Simulation summary

With PBEsol, we obtain for BaAg4La in F-43m a bulk modulus of 61 GPa. With GFN1-xTB (tight binding), we obtain for W3SSe5 in P3m1 a bulk modulus of 64 GPa. Calculations on HfNb3PdIn in P1 with r2SCAN yield a bulk modulus of 148 GPa. Calculations on CsK2In2I5 in C2/m with PET-MAD-S 1.6 (machine-learned potential) yield a bulk modulus of 11 GPa.